Calculated properties

When Hf2ZrN (Pnna) is calculated with DFT-r2SCAN, the abs(CQ) for Zr is 38.2 MHz, the highest Zr NQR frequency is 10.8 MHz, the principal component of the electric field gradient at the nitrogen site is -0.39 ×10²¹ V/m², the electric field gradient asymmetry η at the nitrogen nucleus is 0.03, the abs(CQ) for N is 0.194 MHz and the highest N NQR frequency is 0.147 MHz.